Calculated properties

* gas-phase ligand-exchange reaction IrHF5 + SiH4 → IrH2F4 + SiH3F: r²SCAN-D4//ωB97X-D3(BJ) (remark: not checked against measurements; a species has a lower, rearranged form; strong spin-orbit coupling is left out) ΔH_rxn at 298 K -199.2 kJ/mol